Calculated properties

xenotime-type holmium orthoarsenate by DFT (r2SCAN) -> mean Bader charge (Ho) 2.31 e, mean Bader charge (As) 2.85 e, mean Bader charge (O) -1.29 e
SrAu₂In₆ (P4/mmm, tetragonal) by DFT (r2SCAN) -> mean Bader charge (Sr) 1.48 e, mean Bader charge (Au) -1.01 e, mean Bader charge (In) 0.09 e
BaZnSiO4 (P63) by DFT (r2SCAN) -> mean Bader charge (Ba) 1.66 e, mean Bader charge (Zn) 1.33 e, mean Bader charge (Si) 3.30 e, mean Bader charge (O) -1.57 e
NaPuW₂O₈ (I4̄, tetragonal) by r2SCAN+U -> mean Bader charge (Na) 0.91 e, mean Bader charge (Pu) 2.29 e, mean Bader charge (W) 3.05 e, mean Bader charge (O) -1.16 e
LiMgPaS₄ (Imma, orthorhombic) by DFT (r2SCAN) -> mean Bader charge (Li) 0.90 e, mean Bader charge (Mg) 1.71 e, mean Bader charge (Pa) 2.38 e, mean Bader charge (S) -1.25 e
TaCoRhGa (F4̄3m, cubic) by DFT (r2SCAN) -> mean Bader charge (Ta) 1.30 e, mean Bader charge (Co) -0.25 e, mean Bader charge (Rh) -1.24 e, mean Bader charge (Ga) 0.19 e
PbInCl₃ (R3̄, rhombohedral) by r2SCAN+rVV10 -> mean Bader charge (Pb) 1.32 e, mean Bader charge (In) 0.79 e, mean Bader charge (Cl) -0.70 e
Y₃MnCo₃ (C2/m, monoclinic) by DFT (r2SCAN) -> mean Bader charge (Y) 1.49 e, mean Bader charge (Mn) -0.12 e, mean Bader charge (Co) -1.45 e
Rb₄InBr₅ (I4, tetragonal) by r2SCAN+rVV10 -> mean Bader charge (Rb) 0.84 e, mean Bader charge (In) 0.68 e, mean Bader charge (Br) -0.81 e
Ba₂LuCu₃O₆ (P4/mmm, tetragonal) by r2SCAN+U -> mean Bader charge (Ba) 1.53 e, mean Bader charge (Lu) 2.22 e, mean Bader charge (Cu) 0.86 e, mean Bader charge (O) -1.31 e
magnesium tetrafluoroborate (Mg(BF₄)₂) (C2/c, monoclinic) by r2SCAN+rVV10 -> mean Bader charge (Mg) 1.81 e, mean Bader charge (B) 2.52 e, mean Bader charge (F) -0.86 e
bismuth trioxide (Bi₂O₃) (Pbcn, orthorhombic) by r2SCAN+rVV10 -> mean Bader charge (Bi) 1.87 e, mean Bader charge (O) -1.25 e
Ca₈Ni₂Zn (Cm, monoclinic) by DFT (r2SCAN) -> mean Bader charge (Ca) 1.08 e, mean Bader charge (Ni) -3.10 e, mean Bader charge (Zn) -2.41 e
TiNi₂Al₃ (P4/mmm, tetragonal) by DFT (r2SCAN) -> mean Bader charge (Ti) 0.75 e, mean Bader charge (Ni) -1.99 e, mean Bader charge (Al) 1.07 e
Cd₅V₃O(PO₄)₆ (C2/c, monoclinic) by r2SCAN+U -> mean Bader charge (Cd) 1.45 e, mean Bader charge (V) 2.09 e, mean Bader charge (P) 3.87 e, mean Bader charge (O) -1.47 e
CrAu12Zn3 (P4/mmm) by DFT (r2SCAN) -> mean Bader charge (Cr) 1.00 e, mean Bader charge (Au) -0.26 e, mean Bader charge (Zn) 0.70 e